1. amorphous In-Ga-Zn oxide (In:Ga:Zn = 3:2:1), O atom (bonded to 2 Ga and 1 Zn; 3.03 Å from the defect) at interstitial H (charge -1; as H on metal; nearest metals Zn at 1.8 Å, In at 1.9 Å, Ga at 2.6 Å, Ga at 3.0 Å and In at 3.0 Å): DFT (r2SCAN) (remark: not checked against measurements; a learned potential made the glass; usually not the lowest form at this charge; without the cell's charged background, about 0.2 eV higher per unit of positive charge; with the core hole its sign may differ) initial-state contribution to the O 1s binding energy shift from the average over O atoms in the defect-free film 0.15 eV, defect-induced initial-state shift in the O 1s binding energy of the same atom 0.02 eV
2. amorphous InGaO_x (In/Ga = 1/2), O atom (neighbours Ga at 1.85 Å (which has 4 O), In at 2.17 Å (6 O), Ga at 2.21 Å (5 O), In at 2.28 Å (6 O); 3.78 Å from the defect) at an O vacancy holding one H (charge +1; as H on metal; the missing O was bonded to 3 Ga; nearest metals Ga at 1.9 Å, Ga at 2.3 Å, Ga at 2.7 Å, Ga at 2.9 Å and Ga at 2.9 Å): LAK on r²SCAN geometries (remark: such values missed their lab check; a learned potential made the glass; the sign means little, as η is near 1) ¹⁷O NMR quadrupolar coupling parameter C_Q -2.01 MHz, quadrupolar asymmetry parameter η_Q 0.93
3. Pd_i (intralayer) in free-standing monolayer 2H-MoSe2: hybrid DFT (HSE06) (remark: the defect holds the carrier little better than the perfect sheet does; the same atoms are lower as another defect; such values missed their lab check) transition level ε(−1/−2) measured from the VBM 2.32 eV, transition level ε(−1/−2) measured down from the CBM -0.34 eV, charge-state transition energy E(-1/-2) on the absolute vacuum scale -3.40 eV
4. bare In0.5Ga0.5As(110), recoil ejection of As from the surface, kick 25° from the outward normal at a random open azimuth to the As atom, which has 2 As-In and 1 As-Ga bonds to the surface and is outermost, 1.46 nm² cell at 0 K, one trajectory after a recoil of 7.719 eV: r²SCAN molecular dynamics potential energy gain after 13.31 fs 0.90 eV, potential energy gain after 26.93 fs 2.53 eV, potential energy gain after 46.17 fs 4.12 eV, potential energy gain after 65.87 fs 4.44 eV, potential energy gain after 91.4 fs 4.73 eV, potential energy gain after 119.95 fs 5.06 eV
5. amorphous InGaZnO4 cooled from the melt at 3 K/ps, O atom (bonded to 3 Ga; 2.21 Å from the defect) at an O vacancy with one H 3.7 Å away (charge -1; as H on metal; the missing O was bonded to 1 In, 1 Ga and 2 Zn; the metals nearest to the vacant site are Ga at 1.2 Å, Ga at 1.7 Å, Ga at 2.8 Å, Zn at 3.0 Å and In at 3.3 Å): HSE06 on r²SCAN geometries (remark: such values missed their lab check; a learned potential made the glass; it may ionize in a larger cell; metals trap two of the electrons, and in HSE06 such forms are almost never as stable as charge +1) ¹⁷O NMR quadrupolar coupling parameter C_Q 6.02 MHz
6. amorphous GaZnO_x (Ga/Zn = 2/1), O atom (bonded to 3 Ga; 2.65 Å from the defect) at an O vacancy (charge 0; the missing O was bonded to 2 Ga and 1 Zn; nearest metals Zn at 1.6 Å, Ga at 1.7 Å, Ga at 2.4 Å, Ga at 3.1 Å and Ga at 3.2 Å): DFT (r2SCAN) (remark: not checked against measurements; a learned potential made the glass; with the core hole its sign may differ) initial-state contribution to the O 1s binding energy shift from the average over O atoms in the defect-free film 0.81 eV, defect-induced initial-state shift in the O 1s binding energy of the same atom 0.35 eV
7. reaction of SiHI2CH3 with HI to form SiHI3 and CH4 in the gas phase: ωB97M-V//ωB97X-D3(BJ) Eckart tunneling correction factor for the highest transition state at 100 °C 1.1, Eckart tunneling correction factor for the highest transition state at 200 °C 1.1, Eckart tunneling correction factor for the highest transition state at 300 °C 1, Eckart tunneling correction factor for the highest transition state at 400 °C 1
8. amorphous Al2O3 on amorphous In3GaZn2O8, O vacancy with added H (charge +1; 0.8 Å into the amorphous In3GaZn2O8 from the interface; nearest its centre are H at 0.0 Å, Al at 1.7 Å and In at 2.0 Å) in a stack: PBEsol on HSE06 geometries (remark: atoms' shifts narrowly missed their lab check; one small model of the interface) initial-state Ga 2p binding energy shift due to the defect, for a single atom 2.8 Å from the defect centre 0.50 eV, mean initial-state O 1s core-electron binding energy shift (ΔCEBE) induced by the defect on 2 atoms lying 2.9 Å from its centre, the lower in value of 2 classes at that radius 0.41 eV, initial-state contribution to the defect-induced O 1s binding-energy shift ΔE_B of an individual atom 2.9 Å from the defect center (algebraically higher of 2 distinct shifts at that distance) 0.53 eV, initial-state Al 2p binding energy shift due to the defect, for a single atom 3.1 Å from the defect centre 0.30 eV, initial-state contribution to the defect-induced O 1s binding-energy shift ΔE_B of an individual atom 3.2 Å from the defect center (algebraically lower of 2 distinct shifts at that distance) 0.18 eV, initial-state contribution to the defect-induced O 1s binding-energy shift ΔE_B of an individual atom 3.2 Å from the defect center (algebraically higher of 2 distinct shifts at that distance) 0.34 eV
9. gaseous InMe2(CH2Ph), name: (benzyl)dimethylindium: binary-encounter-Bethe (BEB) theory on Hartree-Fock orbitals with an ωB97M-V threshold (remark: this method missed its lab check) peak electron-impact TICS 25.4 Å²
10. amorphous GaZnO_x (Ga/Zn = 1/1), O atom (bonded to 1 Ga and 2 Zn; 3.92 Å from the defect) at interstitial H (charge -1; as a hydroxyl; nearest metals Zn at 2.4 Å, Ga at 2.5 Å, Ga at 2.6 Å, Zn at 2.6 Å and Ga at 2.9 Å): HSE06 on r²SCAN geometries (remark: such values missed their lab check; a learned potential made the glass; metals trap two of the electrons) ¹⁷O NMR quadrupolar coupling parameter C_Q 5.34 MHz
11. Ga2O3 (amorphous), O atom (bonded to 3 Ga; 2.83 Å from the defect) at an O vacancy holding two H (charge 0; as two H on metals; the missing O was bonded to 3 Ga; nearest metals Ga at 1.9 Å, Ga at 2.2 Å, Ga at 2.6 Å, Ga at 2.7 Å and Ga at 2.9 Å): HSE06 on r²SCAN geometries (remark: such values missed their lab check; a learned potential made the glass) ¹⁷O NMR quadrupolar coupling parameter C_Q 5.64 MHz
12. O interstitial near the SiO2/Si(001) interface (model 3), 0.1 Å inside the Si at interface 1, bonds to 2 Si in the 0 charge state and to 2 Si in the -2 charge state, Fermi level at Si VBM, against molecular O2: HISS (remark: one site in one model; not checked against measurements) defect formation energy in charge state 0 -4.21 eV
13. HfZrO4 [Pc], Ta on Hf's site next to Y on Zr's site, an ordered alloy, in its lowest form at each charge: DD-r²SCAN (remark: not checked against measurements) V_rel (q = -1, E_F = VBM) 5.4 Å3, relaxation volume ΔV_rel of the -1 charge state, Fermi energy at the conduction band edge 3.3 Å3
14. monoclinic HfO2 [P21/c], W on Hf's site next to interstitial H, net spin 1 μB at charge -2 and 0 μB at charge -3: DFT (r2SCAN) (remark: such barriers missed their lab check, and real ones can be far lower) classical e⁻ capture barrier (CCD curve crossing, q_initial = -2) 0.10 eV, Marcus barrier for electron capture in charge state -2 0.10 eV
15. cobalt occupying aluminum sites at a Σ7 (321)/[-111] symmetrical tilt boundary in NiAl with the CsCl structure, solute coverage 1.09 atoms/nm²: DFT (PBEsol) moment on the Co solute atom 1.25 Bohr magnetons
16. Cl at the Σ5 (210)[001] symmetric tilt grain boundary in bcc W, 1.11 solute atoms per nm²: DFT (PBEsol) (remark: the same calculation in r2SCAN missed its lab check) segregation energy at the most favorable segregation site, referenced to the lowest-energy bulk W site (negative means segregation is favorable) -2.93 eV